SiO2: α-quartz with 1 B, 1 Na and 1 H added, and 1 O removed, in charge state +2, structure 5c766a by PBEsol => relative energy (starting structure = 0) -3.71 eV
In2O3: In2O3 with 2 Ga, 1 O and 1 Si added, and 3 In removed, in charge state −1, structure b0fe9b by PBEsol => relative energy (starting structure = 0) 0.72 eV
Si: silicon with 3 C, 1 O and 1 H added, in charge state −1, structure 0299fc by PBEsol => relative energy (starting structure = 0) -1.61 eV
HfO2: monoclinic HfO2 with 1 Mg and 1 O added, in charge state +2, structure a2a6f1 by r²SCAN => relative energy (starting structure = 0) -0.37 eV
InP: InP with 1 Mg, 1 P and 1 Zn added, and 2 In removed, in charge state −1, structure f054fe by PBEsol => relative energy (starting structure = 0) -1.66 eV
AlN: AlN with 1 Sc and 2 H added, and 1 Al removed, in charge state +2, structure b56cad by PBEsol => relative energy (starting structure = 0) -1.08 eV
SiC: 4H-SiC with 2 O and 1 H added, structure 670b30 by PBEsol => relative energy (starting structure = 0) -3.04 eV
Ru: the Ru(0001) surface with 1 Cl, 1 O and 2 H added, structure ebb8b1 by r²SCAN => relative energy (starting structure = 0) -0.22 eV
MoS2: monolayer MoS2 with 2 C and 1 O added, and 2 S removed, structure 4cab3f by PBEsol => relative energy (starting structure = 0) -1.84 eV
MgO: MgO with 1 C and 2 O added, and 2 Mg removed, in charge state −2, structure 45e8af by r²SCAN => relative energy (starting structure = 0) -3.45 eV
GaN: the GaN(10−10) surface with 1 Mg and 1 O added, structure 788b47 by PBEsol => relative energy (starting structure = 0) -0.27 eV
C: diamond with 3 C removed, in charge state −1, structure 017cdf by PBEsol => relative energy (starting structure = 0) 2.29 eV
ZrO2: monoclinic ZrO2 with 2 H added, structure 44ce44 by PBEsol => relative energy (starting structure = 0) -1.17 eV
Al2O3: the α-Al2O3(0001) surface with 2 F, 2 O and 2 H added, structure 29f458 by r²SCAN => relative energy (starting structure = 0) -6.28 eV
TiN: the TiN(001) surface with 2 O, 1 W and 3 H added, structure 16208d by PBEsol => relative energy (starting structure = 0) -9.04 eV